According to PET-OMat-S+D3(BJ) (machine-learned potential), the (001) facet of beta-Ag2Te (15.2 Å film) has a surface energy of 0.7 J/m2.
According to PET-OMat-S (machine-learned potential), the (11-20) facet of CoAuAl3 (space group No. 156) (6.1 Å film) has a surface energy of 1.3 J/m2.
At the PBEsol level, the (101) facet of CuAl2-type Fe2B (8.0 Å film) shows a surface energy of 3.1 J/m2.
At the PBE level, the (100) facet of NaFeAs (space group No. 129) (3.9 Å film) (remark: doubtful) shows a surface energy of 0.9 J/m2.
According to PET-OMAD-S (machine-learned potential), the (010) facet of Ta2AsP (space group No. 44) (6.8 Å film) has a surface energy of 2.6 J/m2.
At the PBEsol+D3(BJ) level, the (11-20) surface of CdSnP2 (space group R3m) (4.2 Å film) (remark: doubtful: it includes the strain energy of another functional's geometry) shows a surface energy of 0.7 J/m2.
At the PET-MAD-S 1.6 (machine-learned potential) level, the (001) facet of In2MoO6 (space group No. 136) (9.6 Å film) shows a surface energy of 1.4 J/m2.
According to RPBE, the (001) facet of scheelite-type ZrSiO4 (8.0 Å film) (remark: doubtful: it includes the strain energy of another functional's geometry) has a surface energy of 0.8 J/m2.
At the BLYP level, the (110) facet of body-centered cubic Ta (9.3 Å film) shows a surface energy of 1.8 J/m2. In the lab, Ta (bcc, Im-3m) shows a mean surface energy of 2.8 J/m².
At the PET-OMAD-S (machine-learned potential) level, the (11-20) facet of GaAlPSb (space group No. 160) (6.1 Å film) shows a surface energy of 0.7 J/m2.
At the PBEsol level, the (110) facet of WMo (space group No. 67) (5.1 Å film) shows a surface energy of 3.5 J/m2.
According to r2SCAN, the (110) surface of rock-salt BaS (space group Fm-3m) (11.4 Å film) (remark: doubtful: it includes the strain energy of another functional's geometry) has a surface energy of 0.8 J/m2.
According to MACE-MPA-0 (machine-learned potential), the (001) surface of FeSb2 (space group Pnnm) (7.8 Å film) has a surface energy of 0.9 J/m2.
At the LDA level, the (11-20) surface of Ca2N (space group R-3m) (5.3 Å film) (remark: doubtful: it includes the strain energy of another functional's geometry) shows a surface energy of 1.0 J/m2.
At the PET-OMat-S (machine-learned potential) level, the (010) facet of Al2B3P5 (space group No. 8) (6.8 Å film) shows a surface energy of 1.0 J/m2.
According to PET-OMat-S (machine-learned potential), the (010) facet of NbW2Mo2 (space group No. 42) (6.7 Å film) has a surface energy of 2.9 J/m2.